{"compound": "bare tetragonal SrTiO3(001), TiO2-ended", "system": "ordered monolayer of the phosphonic acid C4H11O3P (R-PO(OH)2 → RPO3H* + H*, R = butyl, H* on a surface anion), 3.3 molecules per nm², 1 per cell", "method": "optB88-vdW on rev-vdW-DF2 geometries", "remark": "this kind of calculation missed its lab check; such changes were mostly too negative", "ΔΦ (vacuum level shift, no band bending) [eV]": -0.88}
{"compound": "bare GaN(10-10)", "system": "ordered monolayer of the sulfonic acid C12H26O3S (R-SO3H → RSO3* + H*, R = dodecyl, H* on a surface anion), 2.43 molecules per nm², 2 per cell", "method": "BEEF-vdW on rev-vdW-DF2 geometries", "remark": "this kind of calculation missed its lab check; such changes were mostly too negative", "ΔΦ (vacuum level shift, no band bending) [eV]": -0.39}